First-principles data

With DD-r²SCANH with spin-orbit coupling, we obtain for Zn3OF4 (Cmcm) a calculated band gap of 7.07 eV.

Calculations on copper metavanadate (C2/c) with r²SCAN+U yield a shear modulus of 16 GPa and a Young's modulus of 37 GPa.

With r²SCAN+U+rVV10, we obtain for CaCu2O3 (Pmmn) a volume of 11.7 Å³/atom.

With DFT-r2SCAN, we obtain for ZrIn4Lu15N20 (R3m) a formation energy of -1.64 eV/atom.

With optB86b-vdW, we obtain for BiSbTe3 (P2/m) a calculated band gap of 0.13 eV.

With DFT-r2SCAN, we obtain for Ti3La2O9 (Imma) a volume of 12.6 Å³/atom.

Calculations on Pt7Ni2 (Immm) with DFT-r2SCAN yield a largest atomic moment of 1.06 μB, a magnetisation of 0.42 T, a size of the spin polarisation at Fermi level of 42 % and a lead of parallel spins over the best other order of 18 meV per magnetic atom.

Calculations on the (10-11) surface of Hf12N13 (R-3) with DFT-r2SCAN yield a surface energy of 2.09 J/m2.

Calculations on the Ga2HgO4(100) surface (Fd-3m) with DFT-r2SCAN (remark: may be polar) yield a surface energy of 1.18 J/m2.

With DFT-r2SCAN, we obtain for WLu2O6 (P4_2/mnm) a density of 8.98 g/cm³, an energy above competing phases of 70 meV/atom and a cohesive energy of 6.95 eV/atom.

Calculations on V2Zr3Si3C (P6_3/mcm) with DFT-r2SCAN yield a bulk modulus of 151 GPa.

With r²SCAN+rVV10, we obtain for In16IrSb16 (I-43m) a volume of 33.7 Å³/atom.

With DFT (LDA), we obtain for the ZnCu2LaSr2Si3(302) surface (Cmcm) a surface energy of 1.15 J/m2.

With r²SCAN+rVV10, we obtain for Sn4GaMg2Cu9Te16 (P-42m) a bulk modulus of 52 GPa.

With r²SCAN+U, we obtain for iron metagermanate (P1) a density of 5.77 g/cm³ and an energy above competing phases of 20 meV/atom.

With r²SCAN+U+rVV10, we obtain for the Cu9O10(1-11) surface (P-1) a surface energy of 1.12 J/m2.

With DFT-r2SCAN, we obtain for the YKCs2H4F2(101) surface (I4/mmm) a surface energy of 0.30 J/m2.

Calculations on LiNb6O12 (C2/c) with r²SCANh (remark: the magnetic order is undecided) yield a magnetic moment of 0.00 μB/atom.

With DFT-r2SCAN, we obtain for the Na12Nb4O17(20-1) surface (Cm) (remark: may be polar) a surface energy of 0.83 J/m2.

Calculations on NaBiS2 (Fd-3m) with r²SCAN+rVV10 yield a formation energy of -0.89 eV/atom.

Calculations on SiAsSe (C2) with r²SCAN+rVV10 yield a volume of 25.1 Å³/atom.

Calculations on Co5Ge2Bi (P6_3/mmc) with r²SCAN+rVV10 yield a bulk modulus of 85 GPa.

With DFT-r2SCAN, we obtain for Hf5GaLa3Se3S10 (C2/m) a volume of 24.4 Å³/atom.

Calculations on Ra2LiPO2N2 (Cmc2_1) with r²SCAN+rVV10 yield a shear modulus of 31 GPa and a Young's modulus of 84 GPa.

With r²SCAN+rVV10, we obtain for the Bi2O5(111) surface (C2/c) a surface energy of 0.67 J/m2.

With vdW-DF3-opt2, we obtain for MoSrS4 (C2/m) a density of 3.22 g/cm³ and an energy above competing phases of 243 meV/atom.

Calculations on FeLa2LiO6 (R-3) with r²SCAN+U yield a volume of 11.3 Å³/atom.

With DFT-HSE06, we obtain for Na2SrGeSb2(PO4)6 (C2/c) a calculated least direct gap of 5.24 eV.

With DFT-r2SCAN, we obtain for Sn3ZnAg7GdTe4Se8 (P1) (remark: the magnetic order is undecided) a magnetic moment of 0.29 μB/atom.

Calculations on Sn7PbZn16Si8P32 (P-4) with DFT-r2SCAN yield an electron mass in the lightest direction of 0.33 mₑ, an electron mass in the heaviest direction of 0.37 mₑ, an electrons' distance to the next band at their edge of 0.37 eV, an electrons' least distance to the next band, among the states near their edge of 0.32 eV, a distance from the electrons' edge to the other spin's of 0.00 eV and a hole mass in the lightest direction of 0.45 mₑ.

Calculations on the (10-11) surface of hexagonal antiperovskite Ba3SbN (P63/mmc) with DFT-r2SCAN (remark: may be polar) yield a surface energy of 0.52 J/m2.

Calculations on BeGeN2 (Pmc2_1) with DFT-HSE06 yield a formation energy of -0.69 eV/atom.